Q: What does r²SCAN+rVV10 give for Pmc21 InGaN2(110) [wurtzite (10-10)] on Pmc21 AlInN2(110) [wurtzite (10-10)], fit 2?
A: The W_sep is 3.84 J m-2, the d_min (film–substrate) is 1.91 Å and the interface dipole potential step ΔV is 0.228 eV.

Q: What does r²SCAN+rVV10 give for the R-3m Sb₂Te₃(0001)/P6₃mc AlN(11-20) interface?
A: The W_sep is 0.472 J m-2, the d_min (film–substrate) is 2.87 Å and the interface dipole potential step ΔV is -0.484 eV.

Task: estimate the r²SCAN+rVV10 result for the P-3m1 HfS₂(0001)/R-3m B₆O(0001) interface.
Answer: W_sep 0.724 J m-2, d_min (film–substrate) 1.86 Å and interface dipole potential step ΔV 1.03 eV

Task: estimate the a dielectric-dependent hybrid+SOC result for the interface of CaHfO₃ with KNbO₃, strained to KNbO₃ (001) (remark: this method failed a lab check: barrier for electrons).
Answer: CBM of KNbO₃ relative to CaHfO₃ -3.32 eV

Q: What does r²SCAN+rVV10 give for the R-3m NiBr₂(0001)/P2₁2₁2₁ ZnO₂H₂(010) interface?
A: The W_sep is 0.264 J m-2, the d_min (film–substrate) is 2.83 Å and the interface dipole potential step ΔV is -0.419 eV.

Task: estimate the r²SCAN result for hexagonal InHf₄N₃ (P6₃/mmc).
Answer: heat of formation -1.52 eV/atom

Q: What does r²SCAN+rVV10 give for P21/m ZrS3(001) on Ia-3 Sc2O3(110)?
A: The W_sep is 0.515 J m-2, the d_min (film–substrate) is 2.80 Å and the interface dipole potential step ΔV is -0.191 eV.

Task: estimate the r²SCAN+rVV10 result for the R-3c InF₃(01-12)/C2/m Sb₂AsS₂(20-1) interface.
Answer: W_sep 0.272 J m-2, d_min (film–substrate) 2.54 Å and interface dipole potential step ΔV 1.03 eV

Task: estimate the r²SCAN+rVV10 result for Fm-3m Au(100) on Fd-3m Ge(111), fit 4.
Answer: d_min (film–substrate) 2.48 Å and interface dipole potential step ΔV 0.264 eV

Q: What does r²SCAN give for tetragonal MnCoGa (I4mm)?
A: The in-plane strain for the best match to the Si(001) substrate without symmetry breaking is 10.6 %, the smallest commensurate supercell area on Si(001) with at most 2% strain is 74 Å², the lattice mismatch strain with Si(001) for the best simple match that retains symmetry is 10.6 % and the strain ε at the optimal simple lattice match with Si(001) is 10.6 %.

Task: estimate the r²SCAN+rVV10 result for the P-1 Ca₂V₂O₇(101)/I222 Ag₂BaSnS₄(001) interface.
Answer: W_sep 0.675 J m-2, d_min (film–substrate) 2.64 Å and interface dipole potential step ΔV -1.01 eV

Task: estimate the r²SCAN+rVV10 with HSE06 band edges result for Fm-3m SnTe(100) on Fm-3m PbF2(110).
Answer: VBM of SnTe relative to PbF₂ 3.81 eV and CBM of SnTe relative to PbF₂ -1.37 eV

Task: estimate the r²SCAN+rVV10 result for the Pmc2₁ AlInN₂(010) [wurtzite (10-10)]/Cmcm BaPdS₂(110) interface.
Answer: W_sep 0.943 J m-2, d_min (film–substrate) 2.70 Å and interface dipole potential step ΔV 1.31 eV

Task: estimate the r²SCAN with hybrid band edges result for amorphous Hf0.8B0.2O1.9 on GaN (remark: a learned potential made the glass).
Answer: VBM of GaN relative to Hf₀.₈B₀.₂O₁.₉ 1.10 eV

Task: estimate the r²SCAN+rVV10 with HSE06 band edges result for P6/mmm MgB2(0001) on Fm-3m Na2O(111), fit 2 (remark: this method failed a lab check: a barrier's change between two metals on one substrate).
Answer: Schottky barrier Φn 2.76 eV and Schottky barrier Φp 0.830 eV

Q: What does r²SCAN+rVV10 give for the I4/mmm Ca₄Bi₂O(001)/R-3m MgAl₂Se₄(0001) interface?
A: The W_sep is 0.258 J m-2, the d_min (film–substrate) is 3.54 Å and the interface dipole potential step ΔV is 0.170 eV.

Task: estimate the r²SCAN+rVV10 result for the P-6m2 WN(0001)/P4/mbm KAlF₄(001) interface, lattice match 2 (remark: this method failed a lab check: work of separation).
Answer: W_sep 0.239 J m-2

Task: estimate the r²SCAN+rVV10 with HSE06 band edges result for a P6₃/mmc V₂AlC(0001)/F-43m GaN(110) Schottky contact (remark: this method failed a lab check: a barrier's change between two metals on one substrate).
Answer: Schottky barrier Φn 0.532 eV and Schottky barrier Φp 2.47 eV

Q: What does r²SCAN+rVV10 give for the Pm-3m PdCu₃(100)/R-3m NaYS₂(10-14) interface?
A: The d_min (film–substrate) is 2.45 Å and the interface dipole potential step ΔV is 1.56 eV.

Task: estimate the r²SCAN+rVV10 with HSE06 band edges result for Pnnm RuSb2(010) on Pn-3m Cu2O(110).
Answer: VBM of RuSb₂ relative to Cu₂O 0.652 eV and CBM of RuSb₂ relative to Cu₂O -0.779 eV

Task: estimate the r²SCAN+rVV10 with HSE06 band edges result for P6/mmm TiB2(0001) on I4/mmm Ba4As2O(001) (remark: this method failed a lab check: a barrier's change between two metals on one substrate).
Answer: Schottky barrier Φn 0.918 eV and Schottky barrier Φp 0.215 eV

Q: What does HSE06+SOC give for the interface of AlAsSb (50% Sb) with GaAsSb (50% Sb), strained to InP (001)?
A: The CBM of GaAs₀.₅Sb₀.₅ relative to AlAs₀.₅Sb₀.₅ is -0.377 eV, the VBM of AlAs₀.₅Sb₀.₅ relative to GaAs₀.₅Sb₀.₅ is -0.448 eV, the calculated band gap of AlAs₀.₅Sb₀.₅ is 1.57 eV and the calculated band gap of GaAs₀.₅Sb₀.₅ is 0.741 eV.

Task: estimate the r²SCAN+rVV10 result for Fm-3m CaS(100) on Fm-3m K2Te(110).
Answer: W_sep 0.388 J m-2, d_min (film–substrate) 3.19 Å and interface dipole potential step ΔV 0.301 eV

Q: What does r²SCAN+rVV10 with HSE06 band edges give for the Pmc2₁ ScAlN₂(100) [wurtzite (11-20)]/P-3m1 SrMg₂Sb₂(10-11) interface?
A: The VBM of ScAlN₂ relative to SrMg₂Sb₂ is -0.840 eV and the CBM of ScAlN₂ relative to SrMg₂Sb₂ is 2.08 eV.

Task: estimate the r²SCAN+rVV10 with HSE06 band edges result for the I4mm Pb₂ZrTiO₆(110) [perovskite (100)]/P4₂/nmc ZrO₂(001) interface.
Answer: VBM of Pb₂ZrTiO₆ relative to ZrO₂ 1.56 eV

Task: estimate the r²SCAN+rVV10 result for Cmcm SrSn(010) on I4/mcm CsN3(101).
Answer: d_min (film–substrate) 2.66 Å and interface dipole potential step ΔV 0.922 eV

Q: What does r²SCAN+rVV10 give for the I4/mmm MoSi₂(101)/P6₃/mmc Ti₃Al(10-10) interface?
A: The W_sep is 4.02 J m-2, the d_min (film–substrate) is 2.41 Å and the contact potential Vc is 1.55 eV.

Q: What does r²SCAN+rVV10 with HSE06 band edges give for the R3m MoS₂(0001)/Fm-3m ZrO₂(111) interface?
A: The VBM of MoS₂ relative to ZrO₂ is 2.33 eV and the CBM of MoS₂ relative to ZrO₂ is -1.26 eV.

Q: What does r²SCAN+rVV10 give for the F-43m InSb(100)/P2₁3 RuSi(100) interface, lattice match 2?
A: The W_sep is 2.24 J m-2, the d_min (film–substrate) is 2.63 Å and the interface dipole potential step ΔV is -0.796 eV.

Q: What does HSE06+SOC give for Si0.09375Ge0.90625/In0.0625Al0.9375As0.3125P0.6875 on GaAs(110)?
A: The VBM of Si₀.₀₉₃₇₅Ge₀.₉₀₆₂₅ relative to In₀.₀₆₂₅Al₀.₉₃₇₅As₀.₃₁₂₅P₀.₆₈₇₅ is 1.39 eV, the calculated band gap of Si₀.₀₉₃₇₅Ge₀.₉₀₆₂₅ is 0.745 eV and the calculated band gap of In₀.₀₆₂₅Al₀.₉₃₇₅As₀.₃₁₂₅P₀.₆₈₇₅ is 2.02 eV.

Q: What does r²SCAN+rVV10 with HSE06 band edges give for the P4/nmm Bi₂OS₂(001)/Fm-3m Li₂O(111) interface?
A: The VBM of Bi₂OS₂ relative to Li₂O is -0.136 eV and the CBM of Bi₂OS₂ relative to Li₂O is -5.86 eV.

Q: What does r²SCAN+rVV10 give for Pnnm RuP2(010) on I-42m Cu2CdSnTe4(101)?
A: The W_sep is 1.11 J m-2, the d_min (film–substrate) is 2.20 Å and the interface dipole potential step ΔV is 0.237 eV.